Computed values

At the LDA on r2SCAN+rVV10 geometries level, a free-standing (100) film of 6 cation layers cut from antipolar orthorhombic (Pbca) ZrO2 (indexed on a 10.1 × 5.3 × 5.1 Å cell, with 2 × (O replaced by NH) on each face per 27 Å² cell) (remark: not checked against measurements) shows a surface energy γ (mean of both faces, relative to the crystal and free NH3 and H2O at 0 K) of 2.88 J/m^2, an energy measured from bulk monoclinic (P21/c) and reservoirs of free NH3 and H2O at 0 K of 827.7 meV per cation, a relative energy of the parent bulk polymorph, referenced to bulk monoclinic P21/c of 26.4 meV per cation and a ΔE per O → NH substitution vs. the bare slab (NH3 in, H2O out, negative if favorable) of 0.776 eV.

According to one-shot HSE06 on r2SCAN+rVV10 orbitals and geometries, a free-standing (211) film of 2 cation layers cut from antipolar orthorhombic (Pbca) Hf0.5Zr0.5O2 (indexed on a 10.0 × 5.2 × 5.1 Å cell, Hf and Zr in alternate planes, bare) (remark: not checked against measurements; it may have no barrier to the lower form; only metastable) has a surface energy γ (mean of both faces) of 1.19 J/m^2 and an E_rel (reference: bulk monoclinic P21/c) of 893.2 meV per cation.

At the r2SCAN+rVV10//rev-vdW-DF2 level, AlCu (100) (space group C2/m, no. 12) (outer planes as cut: Al/Cu/AlCu/Cu at depths of 0.0/0.1/1.2/2.3 Å, axes: 12.1 × 4.1 × 6.9 Å) (remark: not checked against measurements) shows a surface energy γ of 1.65 J/m^2.

At the RPBE//rev-vdW-DF2 level, cobalt disilicide (221) (space group Fm-3m, no. 225) (outer planes as cut: Co/Si2/Co/Si2 at depths of 0.0/0.4/0.9/1.3 Å) (remark: not checked against measurements) shows a surface energy γ (at mid-range chemical potentials) of 1.81 J/m^2.

According to r2SCAN on r2SCAN+rVV10 geometries, an unsupported (001) thin film of I41/amd anatase TiO2 with a thickness of 6 metal-atom layers (biaxially strained by -2%, no adsorbates) (remark: not checked against measurements) has a surface energy γ (mean of both faces, relative to the equally strained crystal) of 1.09 J/m^2 and an unsigned vacuum potential jump ΔV_vac between opposite faces of 0.00 eV.

According to LDA on r2SCAN+rVV10 geometries, a slab model of the monoclinic HfO2 (111) surface (P21/c, free-standing, 5 cation layers) (1 HF adsorbed on each surface per 49 Å² cell) (remark: not checked against measurements) has a surface energy γ (mean of both faces, relative to the crystal and free HF at 0 K) of 0.81 J/m^2, an energy with respect to the bulk monoclinic (P21/c) phase and isolated HF at 0 K of 245.1 meV per cation and an adsorption energy per HF relative to the bare film (negative if favorable) of -2.535 eV.

At the optB88-vdW//rev-vdW-DF2 level, cobalt monosilicide (100) (space group P213, no. 198) (outer planes as cut: Co/Si/CoSi/Co at depths of 0.0/0.1/0.9/2.2 Å) (remark: not checked against measurements) shows a surface energy γ of 1.95 J/m^2.

According to HSE06 on r2SCAN+rVV10 geometries, a free-standing (111) film of 2 cation layers cut from cubic (fluorite, Fm-3m) CeO2 (bare) (remark: not checked against measurements) has a surface energy γ (mean of both faces) of 0.81 J/m^2, an energy relative to the bulk cubic (fluorite, Fm-3m) phase of 642.1 meV per cation and an unsigned vacuum potential jump ΔV_vac between opposite faces of 0.00 eV.

According to r2SCAN+rVV10 on rescaled PBEsol geometries, iridium (335) (space group Fm-3m, no. 225) (vicinal to (111), no surface reconstruction) (remark: not checked against measurements) has a surface energy γ of 3.27 J/m^2.

At the r2SCAN+rVV10 level, a (11-20)-cut slab of B4 (wurtzite, P63mc) ZnO with 10 cationic layers and vacuum on both sides (O adatoms bound as peroxide, 1 per 29 Å² on each surface) (remark: not checked against measurements) shows a surface energy γ (mean of both faces, relative to the crystal and free O2 at 0 K) of 1.83 J/m^2, an excess energy over bulk wurtzite (space group P63mc) and isolated O2 at 0 K of 332.7 meV per cation, a ΔE per O added as peroxide (from bare film + O2, ΔE < 0 favourable) of 0.876 eV, an unsigned vacuum potential jump ΔV_vac between opposite faces of 0.00 eV and a Δ(E_vac − E_VBM) relative to the bare film (bulk VBM, mean of the two faces) of 0.43 eV.

At the r2SCAN+rVV10//rev-vdW-DF2 level, vanadium disilicide (10-10) (space group P6222, no. 180) (outer planes as cut: V2/Si/Si2/V at depths of 0.0/0.7/1.3/2.0 Å) (remark: not checked against measurements) shows a surface energy γ (at mid-range chemical potentials) of 3.45 J/m^2.

At the RPBE//rev-vdW-DF2 level, niobium disilicide (11-20) (space group P6422, no. 181) (outer planes as cut: NbSi2/Nb2Si2/Si2/NbSi2 at depths of 0.0/1.2/1.3/2.4 Å) (remark: not checked against measurements) shows a surface energy γ of 1.98 J/m^2.

At the LDA on r2SCAN+rVV10 geometries level, a free-standing (10-10) film of 12 cation layers cut from α (corundum, R-3c) Al2O3 (indexed on a 4.8 × 4.8 × 13.0 Å cell, at +2% biaxial strain, bare) (remark: not checked against measurements) shows a surface energy γ (mean of both faces, relative to the equally strained crystal) of 2.47 J/m^2, an energy relative to the bulk α (corundum, R-3c) phase without strain of 446.7 meV per cation, an energy of the equally strained crystal that it was cut from relative to the bulk α (corundum, R-3c) phase without strain of 35.0 meV per cation and an unsigned vacuum potential jump ΔV_vac between opposite faces of 0.00 eV.

At the r2SCAN+rVV10//rev-vdW-DF2 level, copper dialuminide (111) (space group I4/mcm, no. 140) (outer planes as cut: Al/Cu2/Al/Al2 at depths of 0.0/0.2/0.4/1.0 Å, axes: 6.0 × 6.0 × 4.9 Å) (remark: not checked against measurements; in this method the crystal is unstable against its neighbouring phases) shows a surface energy γ (at mid-range chemical potentials) of 1.51 J/m^2.

At the one-shot HSE06 on r2SCAN+rVV10 orbitals and geometries level, a freestanding (101)-oriented rutile SnO2 (P42/mnm) film 6 cation layers thick (clean surface) (remark: not checked against measurements) shows a surface energy γ (mean of both faces) of 1.64 J/m^2 and an energy relative to bulk rutile (P42/mnm) of 463.9 meV per cation.

According to rev-vdW-DF2, tantalum trialuminide (211) (space group I4/mmm, no. 139) (outer planes as cut: Al/Al/Al/Ta at depths of 0.0/0.4/0.8/1.3 Å, axes: 3.8 × 3.8 × 8.6 Å) (remark: not checked against measurements) has a surface energy γ (at mid-range chemical potentials) of 1.77 J/m^2, a surface energy γ (Al-poor limit) of 1.89 J/m^2 and a surface energy γ (Al-rich limit) of 1.66 J/m^2.

At the PBEsol on r2SCAN+rVV10 geometries level, a free-standing α-Ga2O3(11-20) thin film (corundum, R-3c, 5 cation layers) (orientation given in the axes of a 5.0 × 5.0 × 13.4 Å cell, both faces clean) (remark: not checked against measurements) shows a surface energy γ (mean of both faces) of 1.45 J/m^2, an energy relative to the bulk β (C2/m) phase of 375.6 meV per cation, an energy of the crystal that it was cut from relative to the bulk β (C2/m) phase of 24.7 meV per cation and an unsigned vacuum potential jump ΔV_vac between opposite faces of 0.01 eV.

According to r2SCAN+rVV10//rev-vdW-DF2, the (10-11) surface of WAl5 (space group P6322) (outer planes as cut: Al/Al/Al/Al at depths of 0.0/0.3/0.6/1.0 Å, number 2 by rising energy of 3 such terminations, which differ deeper down) (remark: not checked against measurements) has a surface energy γ (at mid-range chemical potentials) of 1.81 J/m^2.

According to RPBE on rescaled PBEsol geometries, the (5 -1 1) surface of Al (space group Fm-3m) (unreconstructed, vicinal to (100)) (remark: not checked against measurements) has a surface energy γ of 0.90 J/m^2.

At the optB88-vdW//rev-vdW-DF2 level, platinum dialuminide (311) (space group Fm-3m, no. 225) (outer planes as cut: Al/Pt/Al/Al at depths of 0.0/0.4/0.9/1.8 Å) (remark: not checked against measurements; the surface reconstructs far from this termination) shows a surface energy γ of 1.55 J/m^2.

At the rev-vdW-DF2 level, niobium trialuminide (213) (space group I4/mmm, no. 139) (outer planes as cut: Al/Nb/Al/Al at depths of 0.0/0.4/0.7/1.1 Å, axes: 3.8 × 3.8 × 8.6 Å) (remark: not checked against measurements) shows a surface energy γ (at mid-range chemical potentials) of 2.20 J/m^2, a surface energy γ (Al-poor limit) of 2.15 J/m^2 and a surface energy γ (Al-rich limit) of 2.25 J/m^2.

According to HSE06 on r2SCAN+rVV10 geometries, a (0001)-cut slab of B4 (wurtzite, P63mc) GaN with 2 cationic layers and vacuum on both sides (2×2 periodicity, ion pairs adsorbed at 3 per 35 Å², OH⁻ on the positive side and H⁺ on the negative side) (remark: not checked against measurements) has a surface energy γ (mean of both faces, relative to the crystal and free H2O at 0 K) of 0.20 J/m^2 and an excess energy over bulk wurtzite (space group P63mc) and isolated H2O at 0 K of 112.0 meV per cation.

At the r2SCAN+rVV10 on rescaled PBEsol geometries level, titanium(III) nitride (375) (space group Fm-3m, no. 225) (unreconstructed, vicinal to N-ended (111), lowest-energy edge termination in PBEsol at midway chemical potentials, whose least coordinated atom is N with 3 neighbours, with 1 fewer N atom per period than the crystal and its terraces would have) (remark: not checked against measurements) shows a surface energy γ (chemical potentials midway between the pure elements' limits) of 2.97 J/m^2.

According to optB88-vdW//rev-vdW-DF2, the (100) surface of PtSi (space group Pnma) (outer planes as cut: Pt/Pt/Si/Si at depths of 0.0/0.1/1.0/1.9 Å, axes: 5.7 × 3.6 × 6.0 Å) (remark: not checked against measurements) has a surface energy γ (at mid-range chemical potentials) of 1.74 J/m^2.